DFT results

Q: What does r²SCAN+rVV10 give for a substrate-free MoS₂ monolayer with sulfur vacancies on 1/16 of its top-face S sites and adsorbed H₂O (molecular adsorbate, areal density 0.72 nm⁻²)?
A: The closest nonbonded contact between adsorbate H and surface S is 2.84 Å and the largest change in O-H bond length on adsorption is 0.003 Å.